Calculated properties

When AlB₅P₅As (space group Pm, No. 6) (-1% uniaxial strain along [010]) is calculated with PET-OMat-S (machine-learned potential), the lowest zone-centre optic mode frequency (negative when imaginary) is 70.11 cm-1.

When Ag₂GeS₃ (space group Cc, No. 9) (+1% biaxial strain in the (010) plane) is calculated with r2SCAN, the lowest zone-centre optic mode frequency (negative when imaginary) is 21.73 cm-1.

When BiAsSe (space group C2/m, No. 12) (at 2 GPa) is calculated with rVV10, the lowest zone-centre optic mode frequency (negative when imaginary) is -43.79 cm-1.

When LaYAuZn (space group F-43m) is calculated with PET-OMat-S (machine-learned potential), the lowest zone-centre optic mode frequency (negative when imaginary) is 56.37 cm-1.

When HgK₂SiS₃Se (space group Cm, No. 8) is calculated with HSE06, the lowest zone-centre optic mode frequency (negative when imaginary) is 45.91 cm-1.

We ran r2SCAN on ordered In₀.₇₅Ga₀.₂₅P₀.₂₅As₀.₇₅ (space group R3m, No. 160) and found that its lowest zone-centre optic mode frequency (negative when imaginary) is 38.51 cm-1.

We ran PET-OMAD-S (machine-learned potential) on Ta2PdSb3 (space group P-4m2) (on the lattice of Zr2PdSb3) and found that its lowest zone-centre optic mode frequency (negative when imaginary) is 71.56 cm-1.

When copper nitride (space group Pm-3m, No. 221) (+1.6% biaxial strain in the (110) plane) is calculated with PBEsol+U, the lowest zone-centre optic mode frequency (negative when imaginary) is 84.85 cm-1.

We ran rVV10 on zirconium diselenide (space group R-3m, No. 166) and found that its lowest zone-centre optic mode frequency (negative when imaginary) is 16.30 cm-1.

We ran PET-OMAD-S (machine-learned potential) on Ru₂Ge (space group P-62m, No. 189) and found that its lowest zone-centre optic mode frequency (negative when imaginary) is 69.68 cm-1.

When Y₃BiSe₆ (space group Pm, No. 6) is calculated with r2SCAN+D3(BJ), the lowest zone-centre optic mode frequency (negative when imaginary) is 46.41 cm-1.

We ran r2SCAN on PbSnCu₄S₆ (space group Cm, No. 8) and found that its lowest zone-centre optic mode frequency (negative when imaginary) is 49.96 cm-1.

When SnHgYb (space group P6₃mc, No. 186) (-2% biaxial strain in the (0001) plane) is calculated with MACE-MPA-0 (machine-learned potential), the lowest zone-centre optic mode frequency (negative when imaginary) is 60.72 cm-1.

We ran PBEsol on ordered Mg₀.₅Zn₀.₅Hf₀.₂₅Zr₁.₇₅ (space group I4mm, No. 107) (+3% uniaxial strain along [001], other dimensions held) and found that its lowest zone-centre optic mode frequency (negative when imaginary) is 67.69 cm-1.

We ran EAM (force field) on AgPt (space group P-6m2, No. 187) and found that its lowest zone-centre optic mode frequency (negative when imaginary) is 70.58 cm-1.

When Pd₃ScMg₂ (space group P4/mmm, No. 123) is calculated with MACE-MPA-0 (machine-learned potential), the lowest zone-centre optic mode frequency (negative when imaginary) is 80.29 cm-1.

When LaGe₅ (space group Immm, No. 71) (+2.25% biaxial strain in the (100) plane) is calculated with PET-OMat-S (machine-learned potential), the lowest zone-centre optic mode frequency (negative when imaginary) is 55.23 cm-1.

When lithium platinate (space group C2/m, No. 12) is calculated with r2SCAN+D3(BJ), the lowest zone-centre optic mode frequency (negative when imaginary) is 157.9 cm-1, the average high-frequency dielectric constant is 5.053 and the polarization-averaged long-wavelength refractive index is 2.248.

When Al3As2Sb (space group Imm2) is calculated with N12, the lowest zone-centre optic mode frequency (negative when imaginary) is 74.95 cm-1.

We ran rVV10 on Ga2TeS (space group P63mc) and found that its lowest zone-centre optic mode frequency (negative when imaginary) is 17.13 cm-1.

When ScSb2Se2S2Br (space group C2/m) (+2% uniaxial strain along [010], other dimensions held) is calculated with SevenNet-0+D3(BJ) (machine-learned potential), the lowest zone-centre optic mode frequency (negative when imaginary) is 33.50 cm-1.

When Pd₃Ti (space group I4/mmm, No. 139) is calculated with HSE06, the lowest zone-centre optic mode frequency (negative when imaginary) is 135.3 cm-1.

When CuPtMg₄Ge₂ (space group P-6m2, No. 187) is calculated with PET-OMat-S (machine-learned potential), the lowest zone-centre optic mode frequency (negative when imaginary) is 58.20 cm-1.

When CdBeGe₂As₄ (space group I-42m, No. 121) (on the lattice of BeZnGe2As4) is calculated with r2SCAN, the lowest zone-centre optic mode frequency (negative when imaginary) is 60.58 cm-1.

When tantalum disulfide (space group R-3m, No. 166) (-0.8% biaxial strain in the (0001) plane) is calculated with HSE06+D3(BJ), the lowest zone-centre optic mode frequency (negative when imaginary) is 243.5 cm-1.

When Sn4TiS4Se6 (space group P3m1) (at 1 GPa) is calculated with r2SCAN+D3(BJ), the lowest zone-centre optic mode frequency (negative when imaginary) is 15.38 cm-1.

When ZrPb2 (space group Cmcm) is calculated with HSE06, the lowest zone-centre optic mode frequency (negative when imaginary) is 44.38 cm-1.

When SnSSe (space group I4₁md, No. 109) (+1% uniaxial strain along [110]) is calculated with r2SCAN, the lowest zone-centre optic mode frequency (negative when imaginary) is 56.01 cm-1, the isotropic average of the lattice thermal conductivity tensor at room temperature is 4.307 W/m·K, the lattice thermal conductivity perpendicular to the c axis at room temperature is 4.356 W/m·K, the lattice thermal conductivity κ_L along c at room temperature is 4.209 W/m·K and the isotopically pure lattice thermal conductivity κ_pure at room temperature, averaged over x, y and z is 4.361 W/m·K.

When InAuNi (space group F-43m, No. 216) is calculated with PBEsol, the lowest zone-centre optic mode frequency (negative when imaginary) is 119.3 cm-1, the electron-phonon coupling parameter is 0.264 and the electronic mean free path at room temperature is 14.03 nm.

When Ti2SiSn (space group I-4m2) is calculated with PBEsol, the lowest zone-centre optic mode frequency (negative when imaginary) is 133.1 cm-1, the phonon contribution to the basal-plane electrical resistivity at room temperature is 39.64 micro-ohm cm, the phonon resistivity ρ_ph parallel to c at room temperature is 31.75 micro-ohm cm, the electron-phonon coupling parameter is 0.474 and the electronic mean free path at room temperature is 3.894 nm.

When LaLuCu2O2S2 (space group P4mm) is calculated with r2SCAN, the lowest zone-centre optic mode frequency (negative when imaginary) is 45.85 cm-1, the average high-frequency dielectric constant is 6.747 and the polarization-averaged long-wavelength refractive index is 2.597.

When orthorhombic SiS2 (space group Ibam) is calculated with rVV10, the lowest zone-centre optic mode frequency (negative when imaginary) is 82.01 cm-1.